Computed values

MnPdNi4 (space group P4mm) | MACE-MPA-0 (machine-learned potential) | modulus of rigidity (Hill average) 67.94 GPa | Hill-averaged Young's modulus 179.3 GPa | second-order elastic constant C11 261.4 GPa | second-order elastic constant C12 70.54 GPa | second-order elastic constant C13 156.5 GPa | second-order elastic constant C33 212.4 GPa
CeSn (space group P6_3/mmc), (10-10) face, 3.8 Å film | DFT-HSE06 | computed band gap 0.00 eV
UPTe (space group I4/mmm), neutral Te-on-P antisite, 30-atom cell | DFT-r2SCAN | near-Fermi-level density of states (DOS, window half-width ≈ 0.4 eV) 0.786 states/eV per atom | near-E_F spin polarization 67.61 % | net magnetic moment of the simulation cell (spin only) 20.33 μ_B | maximum local spin moment 2.124 μ_B
ScZr2P (space group Cmcm) | DFT-PBEsol | near-Fermi-level density of states (DOS, window half-width ≈ 0.4 eV) 0.891 states/eV per atom
Sc4PdNi3 (space group R-3m), (10-10) face, 6.5 Å film | DFT (LDA) (remark: doubtful: it includes the strain energy of another functional's geometry) | specific surface energy 1.94 J/m²
InNiF6 (space group R-3) | MACE-MPA-0 (machine-learned potential) | mean atomic volume 14.2 A^3/atom
Sn3GeS6SeTe (space group Cm) | PET-OMat-S (machine-learned potential) | mean atomic volume 24.9 A^3/atom
Mo3Cu4Al4 (space group Cm), Co substituting for Cu (site 4 of 4), 1 in 12 | DFT-PBEsol | energy of substitution -0.21 eV
C54 TiGe2 (space group Fddd), (010) surface, 10.7 Å film | DFT (LDA) | WF 4.65 eV
Ge2Si (space group P-3m1), (10-10) face, 3.4 Å film, hydrogen-capped | DFT-PBEsol | electron affinity (EA) 2.87 eV
Cd3SbClI2 (space group Pm), Se substitutional on I (2-fold site), 1 in 8 | TASK | computed max. energy gap near E_F 1.564 eV | computed energy gap between occupied and unoccupied states 0.000 eV
Mg2SSe (space group Pmmn), (010) surface, 5.3 Å film | DFT (LDA) (remark: doubtful: it includes the strain energy of another functional's geometry) | specific surface energy 0.53 J/m²